Computed values

We ran optB88-vdW on MgY<sub>2</sub>SiO<sub>6</sub> [R-3] (remark: doubtful) and found that its hole mass (harmonic mean over directions) is 2.041 m_e.